DFT results

Within rev-vdW-DF2, hexafluoroacetylacetone (enol) adsorbed on Ru(0001), with a quarter layer of O in hcp hollows (2×2) (coverage 0.99 per nm², intact) is found to have a shortest adsorbate–surface C–Ru distance of 2.12 Å.